First-principles data

Task: estimate the HSE06 result for La2YScSe6 (P21/c).
Answer: electronic permittivity 7.26, refractive index 2.69, birefringence 0.079, reflectance below the gap 0.210 and electronic polarisability 43.3 Å³ per formula unit

Task: estimate the r2SCAN+rVV10 result for Ba2ZnSbN (P21/m).
Answer: rms displacement along one axis at 298 K (Ba) 0.103 Å, rms displacement along one axis at 298 K (Zn) 0.103 Å, rms displacement along one axis at 298 K (Sb) 0.100 Å and rms displacement along one axis at 298 K (N) 0.117 Å

Task: estimate the r2SCAN result for DyOsB2 (Pnma).
Answer: phonon energy below which half of the resistivity at 77 K lies 14 meV

Q: What does r2SCAN+U give for TaVO4 (P2/c)?
A: The formation energy is -2.96 eV/atom.

Task: estimate the r2SCAN + SOC result for electrons in Na3Sn2ClF6 (R-3c).
Answer: Seebeck coefficient at 300 K (doping 1e+18 per cm³) -593 μV/K, Seebeck coefficient at 300 K (doping 1e+19 per cm³) -394 μV/K, Seebeck coefficient at 300 K (doping 1e+20 per cm³) -197 μV/K and Seebeck coefficient at 300 K (doping 1e+21 per cm³) -48 μV/K

Q: What does r2SCAN give for Y2Cu2In (P4/mbm)?
A: The mean phonon frequency (Y) is 125 cm-1, the mean phonon frequency (Cu) is 130 cm-1 and the mean phonon frequency (In) is 93 cm-1.

Q: What does r2SCAN give for K2Cu3US5 (Cmcm) (at 300 K)?
A: The frequency below which heat is carried (50%) is 48 cm-1 and the frequency below which heat is carried (90%) is 78 cm-1.

Q: What does r2SCAN give for SrBe2N2 (I4/mcm)?
A: The highest polar longitudinal frequency is 1093 cm-1.